Ga4Rh5Fe (110) (P4/mmm), 6.3 Å film
functional: SevenNet-0 (machine-learned potential)
E_surf: 1.4 J m-2

TlCs2Cl5 (100) (I4mm), 7.7 Å film
functional: SOGGA
remark: doubtful: it includes the strain energy of another functional's geometry
E_surf: 0.1 J m-2

Li2TaO3 (C2/m), (010) surface, 13.2 Å film
functional: r2SCAN
E_surf: 1.9 J m-2

CdCu2SiS2Se2 (110) (Fmm2), 8.3 Å film
functional: HSE06
E_surf: 0.7 J m-2

Mo2WGe6 (010) (Fmmm), 8.2 Å film
functional: r2SCAN+rVV10
remark: doubtful: it includes the strain energy of another functional's geometry
E_surf: 1.8 J m-2

Pd3Ti (100) (I4/mmm), 9.7 Å film
functional: PBEsol
E_surf: 2.2 J m-2

CsCl-type TcV (110), 10.6 Å film
functional: LDA
remark: doubtful: it includes the strain energy of another functional's geometry
E_surf: 3.4 J m-2

AlGa2InP4 (11-20) (P3m1), 7.8 Å film
functional: PBEsol
E_surf: 0.7 J m-2

ZnPtBa (11-20) (P63/mmc), 4.4 Å film
functional: PBEsol
E_surf: 0.7 J m-2

ScGe2 (Cmcm), (001) surface, 3.8 Å film
functional: r2SCAN+SOC
remark: doubtful: it includes the strain energy of another functional's geometry
E_surf: 0.9 J m-2

Ta4TiC5 (Immm), (001) surface, 7.8 Å film
functional: r2SCAN
E_surf: 3.5 J m-2

V2Ti2ZrN5 (110) (I4/mmm), 4.2 Å film
functional: r2SCAN+rVV10
E_surf: 1.6 J m-2

AuMoV2 (001) (P4/nmm), 12.3 Å film
functional: r2SCAN
E_surf: 1.3 J m-2

CaBa2F6 (010) (Immm), 5.9 Å film
functional: optB88-vdW
remark: doubtful: it includes the strain energy of another functional's geometry
E_surf: 0.8 J m-2

In3Ir (010) (Cmcm), 9.6 Å film
functional: r2SCAN+D3(BJ)-ATM
E_surf: 1.0 J m-2

ordered TlCl0.6Br0.4 (010) (C2/m), 8.8 Å film
functional: PET-OMat-S (machine-learned potential)
E_surf: 0.1 J m-2

InGa4Bi (P6/mmm), (11-20) surface, 7.1 Å film
functional: PBEsol
E_surf: 0.5 J m-2

Sn4CuNiCa2 (110) (Amm2), 7.8 Å film
functional: r2SCAN+rVV10
remark: doubtful: it includes the strain energy of another functional's geometry
E_surf: 1.0 J m-2

Cu3Si2 (R-3m), (10-11) surface, 9.3 Å film
functional: N12
remark: doubtful: it includes the strain energy of another functional's geometry
E_surf: 1.5 J m-2

ZnRh3Nb2 (110) (P4/mmm), 8.1 Å film
functional: LDA
remark: doubtful: it includes the strain energy of another functional's geometry
E_surf: 2.7 J m-2

Sn2CuPdLa (010) (P21/m), 8.9 Å film
functional: HSE06
remark: doubtful: it includes the strain energy of another functional's geometry
E_surf: 1.1 J m-2

BeZnS2 (Cm), (11-20) surface, 3.6 Å film
functional: HSE06
E_surf: 0.3 J m-2

Cu2Pt (001) (I41/amd), 22.3 Å film
functional: r2SCAN
E_surf: 1.9 J m-2

GaMg2Ge (010) (P21/m), 7.9 Å film
functional: PBEsol
E_surf: 0.9 J m-2

FeSeS (001) (P213), 8.3 Å film
functional: PBEsol
E_surf: 1.2 J m-2

Al2NiIr2Ru3 (110) (P4/mmm), 7.7 Å film
functional: PBEsol
E_surf: 2.8 J m-2

Ga3PdMg2 (10-10) (P63/mmc), 13.6 Å film
functional: PBEsol
E_surf: 0.8 J m-2

Ca6AuSb2 (P-62m), (10-10) surface, 14.2 Å film
functional: r2SCAN+SOC
remark: doubtful: it includes the strain energy of another functional's geometry
E_surf: 0.6 J m-2

AlCrTaC (10-10) (P63mc), 7.7 Å film
functional: r2SCAN
remark: doubtful: the reference from which the result counts may be unsound
E_surf: 2.6 J m-2

Au2YMg2 (100) (I4/mmm), 8.1 Å film
functional: PBEsol
E_surf: 1.0 J m-2

Pd5Rh (101) (P4/mmm), 5.3 Å film
functional: HSE06
remark: doubtful: it includes the strain energy of another functional's geometry
E_surf: 1.7 J m-2

Al6RhGe2 (10-10) (P-62m), 5.8 Å film
functional: PBEsol
E_surf: 0.9 J m-2